Computed values

| crystal | space group | theory | remark | calculated bandgap energy [eV] |
|---|---|---|---|---|
| FrCoF6 | P-1, triclinic | HSE06 | - | 2.9 |
| Pd7Bi2SbAs2 | I4/mmm | r2SCAN | - | 0.0 |
| rhombohedral perovskite PrAlO3 | - | GW (G0W0@r2SCAN) | 4f levels left out | 6.3 |
| SrPbHf2O6 | Imm2, orthorhombic | HSE06 | - | 4.6 |
| Y5Ru4Ga | P4/mmm, tetragonal | r2SCAN | - | 0.0 |
| Sc2IrPd3Si4 | P-4m2 | r2SCAN | - | 0.0 |
| Ti3VCo4 | P4/mmm | r2SCAN | - | 0.0 |
| TlNiMnSe3 | P21/m | r2SCAN | - | 0.0 |